Simulation summary

Q: What does DFT-PBE give for the (110) D03-ordered Fe3Al surface (film 4.1 angstroms in thickness)?
A: The net magnetization is 1.74 Bohr magnetons per atom.